DFT results

Compound & Symmetry & System & Method & Remark & On-site force constant of Cu (softest direction) [eV/Å²] & On-site force constant of Cu (intermediate direction) [eV/Å²] & On-site force constant of Cu (stiffest direction) [eV/Å²] \\
\hline
C & Fd-3m & interstitial Cu, charge -2, 1 unpaired electron & PBEsol & from a small supercell, whose images affect the defect strongly & 9.5 & 35.2 & 50.9 \\
corundum-type gallia & - & Cu$_{\mathrm{i}}$ defect, charge +1 & HSE06 & rough, as an atom is too loosely held to be harmonic & 4.5 & 4.5 & 14.4 \\